Calculated properties

diamond cubic Si (space group Fd-3m), S on Si's site next to interstitial N, charge 0, Cs symmetry, local vibrational mode: the 2nd highest of 3 by RPBE at r2SCAN's lattice (remark: may depend on the cell's size and k-points) => harmonic wavenumber 658 1/cm
SiO2/4H-SiC(11-20) system with nitrogen incorporation, O atom (bonded to 2 Si at 1.64 Å with an angle of 123°; 5.8 Å from the defect's centre; 3.8 Å into the amorphous SiO2 from the other interface) at interstitial H (charge +1; 3.1 Å into the amorphous SiO2 from the interface) in a stack by HSE06 ΔSCF (remark: atoms' shifts narrowly missed their lab check; one small model of the interface) => ΔBE (O 1s, same atom, with defect minus without) 0.47 eV
polar orthorhombic (Pca21) HfO2 with Mg on 6.25% of the cation sites and W on 6.25% of the cation sites, stress-free, one quasi-random Hf28Mg2W2O64 cell, single domain, axis 1 the long one and 3 along the polarization as counted from fluorite by r2SCAN+rVV10 => e33^clamped-ion 0.60 C m⁻², internal-strain part of the piezoelectric stress constant e33 -2.07 C m⁻², C33 (clamped-ion) 455 GPa
GaN, B_Ga–Li_Ga complex, M_tot = 1 μ_B at q = +1, M_tot = 0 μ_B at q = 0, metastable state at q = 0 by HISS (remark: the same atoms are lower as another defect; such values missed their lab check) => vertical optical emission energy, conduction band to defect, charge +1 before capture 0.82 eV, vertical optical ionization energy, electron to the conduction band, initial charge state 0 3.40 eV, vertical emission energy for recombination of a valence band hole with the defect in charge state 0 0.66 eV, vertical photoionization energy for hole emission from charge state +1 3.23 eV
reaction Ti(CH3)Cl3* → TiCl3* + CH3* on Si-terminated C54-TiSi2(111) precovered with 8.8 CH3 per nm², A = 1.36 nm² by rev-vdW-DF2 (remark: this method missed its lab check on clean surfaces' barriers; the surface itself rearranges; an adsorbed state may be short-lived; it may split as it lands; the layer rearranges into a higher form than its reference, and a lower one may exist; may include a further rebuilding of the surface; only an estimate, as no saddle converged) => reaction barrier measured from the adsorbed reactant 2.35 eV
step Ru(acac)3* → Ru(CH3C(O)CHC(CH2)O)(acac)2* + H* on the (0001) face of ruthenium precovered by 5.7 NH adsorbates per nm², 1.59 nm² cell, acac: acetylacetonate by rev-vdW-DF2 => zero-point energy correction to the forward activation energy -0.12 eV
(111) face of bare aluminum, ordered monolayer of the phosphonic acid C12H27O3P (R-PO(OH)2 → RPO3H* + ½ H2, R = dodecyl), molecules packed at 4.15 per nm², 2 to a cell by r2SCAN+rVV10 on rev-vdW-DF2 geometries (remark: not checked against measurements; a thicker slab binds a little more weakly) => grafting energy per molecule from the vapour onto the ungrafted surface (favourable when negative) -3.39 eV
clean (111) surface of rhodium, band of the Mo-O stretch of O bonded to Mo and Rh (one mode per cell) at the reacting site after the step MoO2Cl* → MoO2* + Cl* (earlier: MoO2Cl2 dissociates at its bond to Cl), simulation cell of 1.0 nm² by r2SCAN+rVV10 (remark: the product may have lower forms) => average interatomic distance in the bonds that stretch 1.790 Å, Cartesian interatomic force constant along the bond 28.3 eV/Å²
amorphous SiO2 with 4.1 OH per nm², reaction O-H* + O-ZnCl* → (O)2Zn* + HCl (later ligand exchange; following O-H* + ZnCl2 → O-ZnCl* + HCl; the grafted Zn is bonded to one O and one OH of the surface), 1.45 nm² cell by RPBE//r2SCAN+rVV10 (remark: not checked against measurements; may be largely strain; one patch of a glass that a learned potential made) => reaction energy to the separated products 1.75 eV, ΔE_rxn (adsorbed products, before desorption) 1.58 eV, energy cost of desorbing the gaseous product from the surface 0.18 eV
hydroxylated β-Ga2O3(010) with 5.8 terminal and 5.8 bridging OH/nm², reaction O-Sn(tBu)(NMe2)2* + H2O → O-Sn(tBu)(NMe2)(OH)* + HNMe2 (co-reactant's ligand exchange; following O-H* + Sn(tBu)(NMe2)3 → O-Sn(tBu)(NMe2)2* + HNMe2; the grafted Sn is bonded to one O and one OH of the surface), surface supercell of 1.37 nm² by transition-state theory on r2SCAN+rVV10 (remark: this method missed its lab check on barriers; a higher saddle may lie on the way; a lower path may exist; the barrier may be largely the molecule's release from another site) => log10 of the rate coefficient in s⁻¹ for crossing the barrier out of the adsorbed state at 300 °C 5.5, log10 of the rate coefficient in s⁻¹ for crossing the barrier out of the adsorbed state at 400 °C 6.7
monoclinic HfO2 (space group P21/c), Ti on Hf's site next to interstitial N, net spin 0 μB at charge +1 and 1 μB at charge 0, in a metastable form at charge 0 by HISS (remark: one charge is never the lowest (negative U); such barriers missed their lab check, and real ones can be far lower) => ΔEb for electron capture, q = +1 (classical, from potential energy curves along the configuration coordinate) 0.74 eV, Marcus barrier for electron capture in charge state +1 0.74 eV
CH3OH* → CH2OH* + H* on Mo(321) already carrying 9.0 × 10¹⁴ CO/cm², A = 1.11 nm² by harmonic transition-state theory on rev-vdW-DF2 (remark: this method missed its lab check on clean surfaces' barriers; the layer has a lower arrangement that the search missed; the search may have missed a lower arrangement of the layer; any barrier to entering the layer is left out) => log10 of the reactive sticking probability at 300 °C, assuming no blocking by the layer -4.2
clean (110) surface of GaP, etch step (*P)2(*PBr)GaBr → the surface without it + GaBr(g) (GaBr leaving; once the site has reacted with 1 Br2), cell area 1.25 nm² by RPBE//r2SCAN+rVV10 (remark: not checked against measurements) => reaction energy to the separated products 1.74 eV, desorption energy of the gaseous reaction product 0.58 eV
(111) face of bare gold, ordered monolayer of the phosphonic acid C6H7O3P (R-PO(OH)2 → RPO3* + H2, R = phenyl), molecules packed at 3.92 per nm², 2 to a cell by rev-vdW-DF2 (remark: this kind of calculation missed its lab check; such changes were mostly too negative; without the herringbone reconstruction) => work function shift ΔΦ on coating -0.20 eV
cubic diamond (C), Os_C center, charge -1, spin 1/2, about C3v symmetry, nucleus: C with 4 C at 1.54 to 1.56 Å, 3.08 Å from the atom with the most spin, mean of 3 alike by r2SCAN on HSE06 geometries (remark: in a test radical the isotropic part was over 25% off the all-electron value) => ¹³C Fermi contact term a 14.1 MHz, dipolar ¹³C hyperfine coupling constant T (A∥ = a_iso + 2T) 0.46 MHz
zinc-blende GaAs (space group F-43m), vacancy of As next to interstitial H, net spin 1 μB at charge -1 and 0 μB at charge -2 by DFT-r2SCAN (remark: one charge is never the lowest (negative U); the same atoms are lower as another defect) => offset ΔQ of the potential energy curve minima for charge states -1 and -2 13.03 amu^½ Å, maximum displacement of any atom between the q = -1 and q = -2 geometries 1.25 Å
Si dangling bond (backed by two N and one O) near the interface of SiO2 on Si3N4, 0.7 Å into the amorphous Si3N4 from interface 2, total charge +1, reaction: Si-H → bare Si + H on a nearby anion by DFT-HSE06 (remark: one path at one site in one model; the reactants have a lower arrangement; not checked against measurements) => ΔE‡ (forward) 1.67 eV, total-energy change from initial to final state -0.76 eV
Si on Zr's site in a stack of amorphous ZrO2 between TiN(001) electrodes with 5.2 more O per nm², interface #1, 2.5 Å from the electrode's outermost atomic layer, first shell of 1 N and 6 O, 8.6×10¹³/cm² by DFT-r2SCAN (remark: one site in one model) => electrons donated by the defect to the electrode (Bader) -0.15, minimum bond length at the Si atom (Si–O bond) 1.630 Å, net atomic charge of Si from Bader analysis 3.31 e
amorphous In-Ga-Zn oxide (In:Ga:Zn = 1:4:1), O atom (bonded to 1 In and 2 Ga; to 1 In, 2 Ga and 1 Zn without the defect; 3.42 Å from the defect) at interstitial H (charge -1; as a hydroxyl; nearest metals Ga at 2.5 Å, Ga at 2.5 Å, Ga at 2.7 Å, Ga at 2.9 Å and Zn at 2.9 Å) by LAK on r2SCAN geometries (remark: such values missed their lab check; a learned potential made the glass; metals trap two of the electrons, and in HSE06 such forms are almost never as stable as charge +1; includes a lasting rearrangement of the glass) => nuclear quadrupole coupling constant C_Q of ¹⁷O 4.04 MHz
a-Y2O3, reaction Y-O + H2 → Y-H + H-O of one molecule with one Y-O bond, local geometry of one bond selected for a low transition state: length 2.29 Å, Y–O–Y angles involving it 104° and 151°, 6 O nearest neighbours at the attacked Y, 3 Y at the leaving O by r2SCAN+rVV10 (remark: a learned potential made the glass) => ZPE(pre-reaction complex) − ZPE(free molecule) − ZPE(empty glass) 0.18 eV
NiAl (space group Pm-3m, No. 221), randomly placed P atoms on Al sites, Al-site fraction 24%, overall site fraction 11.8/100 by DFT-PBEsol (remark: many defects may have changed form on relaxing; not fully relaxed) => calculated density 6.18 g cm⁻³, relative volume difference from the pristine crystal with the same number of sites (uncertain by 0.5 percentage points or more) -0.3 %
Co(CO)3(NO)* dissociation to Co(CO)3* and NO* on the Si-terminated CoSi2(111) surface at a precoverage of 5.4 I nm⁻², A = 1.12 nm² by optB88-vdW//rev-vdW-DF2 (remark: the same calculation in rev-vdW-DF2 missed its lab check on clean surfaces' barriers; only an estimate, as no saddle converged) => reaction barrier measured from the adsorbed reactant 1.27 eV, transition-state energy referenced to the vapour-phase reactant 0.82 eV
Ni2Si (space group Pnma, No. 62), vacancy-assisted Ir migration, Ni-substitutional, in a pair with V_Ni, axes chosen so that c > a > b, rich limits at Δμi = 0 or zero vacancy formation energy, whichever is reached first, without other compounds by PBEsol on r2SCAN geometries (remark: the same calculation in r2SCAN missed its lab check; diffusion in real samples may be far faster) => diffusion activation energy at the equilibrium vacancy concentration under Ni-rich conditions 2.57 eV, diffusion activation energy at the equilibrium vacancy concentration under Si-rich conditions 1.63 eV
a Si dangling bond (backed by two O and one Si) near the interface of SiO2 on Si(110), 1.4 Å into the amorphous SiO2 from interface 1, total charge 0, reaction: Si-H + NH3 → Si-NH2 + H2 by HISS (remark: one path at one site in one model; an end point may not be fully relaxed; not checked against measurements) => EFS relative to isolated neutral passivated site + NH3(g) -0.20 eV
amorphous InGaO_x (In/Ga = 1/5), Ga atom (bonded to 4 O; 3.81 Å from the defect) at interstitial H (charge -1; as a hydroxyl; nearest metals Ga at 2.2 Å, Ga at 2.3 Å, Ga at 2.3 Å, Ga at 2.6 Å and Ga at 2.7 Å) by DFT-r2SCAN (remark: not checked against measurements; a learned potential made the glass; metals trap two of the electrons, and in HSE06 such forms are almost never as stable as charge +1; includes a lasting rearrangement of the glass; without the cell's charged background, about 0.2 eV higher per unit of positive charge; with the core hole its sign may differ) => ΔEB(Ga 1s, initial state) with respect to the pristine-film Ga average -0.34 eV, initial-state gallium 1s core-electron binding energy minus that of the same atom without the defect -0.14 eV
Zn_3 cluster on bare TaN(100) with a distorted cubic structure of the substrate, lowest-energy structure found, unreacted with the surface by r2SCAN+rVV10 (remark: this method missed its lab check; the slab's magnetism may be an artefact; a soft, vacancy-free slab, unlike the real crystal) => energy gain per atom on clustering of isolated adatoms (positive if clustering is favorable) 0.29 eV, detachment energy of one atom to an isolated adatom 0.57 eV, energy per metal atom referenced to the bulk phase of the metal 0.59 eV, average energy per atom needed to remove all atoms of the cluster from the surface to vacuum as free atoms 1.10 eV
bare Ir(111), ordered monolayer of the carboxylic acid C12H24O2 (R-COOH → RCOO* + ½ H2, R = undecyl) by optB88-vdW on rev-vdW-DF2 geometries (remark: not checked against measurements; a thicker slab probably binds a little more strongly; a small difference, which magnifies errors) => differential reaction energy per molecule from 3.93 to 4.49 molecules/nm² (negative = favorable) -2.6 eV, differential reaction energy per molecule from 4.49 to 5.24 molecules/nm² (negative = favorable) -1.4 eV
scission of the Sn-O bond of Sn(CH3)(OH)2-OSn(OH)2CH3 by HF2⁻ in aqueous medium, with Sn(CH3)(OH)2-OSn(OH)2CH3 a cluster model of a tin-oxo resist, 3 added explicit waters, c(etchant) = 1 mol/L, via initial addition of the new group to the metal by ωB97M-V/SMD//B3LYP-D4 (remark: this method missed its lab check; includes the metal's uptake of water; the metal may hold too few waters; forms with a further bridge, which can be much lower, were left out) => complexation free energy at 25 °C (reactant complex minus separated reactants) -3.0 kJ/mol, free energy of intermediate 1 (bond not yet cleaved, new ligand other than water bound to the metal) at 25 °C with respect to the separated reactants -42.3 kJ/mol, ΔG_TS2 relative to the free reactants (Sn-F bond forming, T = 25 °C) -22.1 kJ/mol, Gibbs free energy change at 25 °C from the separated reactants to the second intermediate, with the bond intact and a new non-water ligand on the metal center -65.8 kJ/mol, Gibbs energy ΔG of the Sn–O bond-breaking transition state TS3 at 25 °C referenced to infinitely separated reactants -39.1 kJ/mol, Gibbs energy ΔG of the post-reactive complex relative to the reactants at infinite separation (25 °C) -50.8 kJ/mol
Cu (space group Fm-3m, No. 225), Ni-H pair (Ni on Cu's site and interstitial H), 108-site supercell, pair separation 3.14 Å, 3 common host neighbors, H coordinated by 6 Cu by DFT-r2SCAN (remark: not checked against measurements) => binding energy (positive for attraction) -0.026 eV
hydroxylated wurtzite ZnO(10-10) with 3.0 terminal OH, 3.0 bridging OH and 3.0 H2O per nm², Cl atom (bonded to Zn of the surface; accepting 2 H bonds from O) of reacted MoO2Cl2 (split into ClHMoO3 (with OH from the slab, with no bond to the surface) and Cl (on Zn)), θ = 0.75 nm⁻² by HSE06 ΔSCF on r2SCAN+rVV10 geometries (remark: its lab check passed, but had no case like this; other products may be lower) => Cl 2p3/2 core-level binding energy (CLBE, from the surface's pre-adsorption vacuum level, aligned to one measured peak) 203.41 eV
luzonite Ga0.75Al0.25As (space group P-43m, No. 215), Ag_i center, alloy with an ordered atomic arrangement by DFT-HSE06 (remark: a lower state may be missing; the guest may have taken a host atom's site; this method missed its lab check) => q_min (lowest stable charge state) -1 e
β-Si3N4(0001) with 6.0 NH2 and 6.0 NH per nm², band of the C-N stretch of N bonded to C and Mo (mixed with the rock of CH3 bonded to C; skeletal bend at C bonded to three C and N; the lower in wavenumber of 2 such; one mode per cell) at the reacting site after the step N-H* + Mo(NtBu)2(NMe2)2 → N-Mo(NtBu)2(NMe2)* + HNMe2, 1.5 nm² cell by DFT-PBEsol (remark: the product may have lower forms) => average interatomic distance in the bonds that stretch 1.449 Å